According to LAK on r2SCAN geometries, an O atom (bonded to 3 Ga at 1.87 to 1.90 Å) in non-crystalline In–Ga–Zn oxide with [In]:[Ga]:[Zn] = 3:1:1 (pristine structure from quench run 3) (remark: such values missed their lab check; a learned potential made the glass) has a ¹⁷O QCC (C_Q) of 5.88 MHz.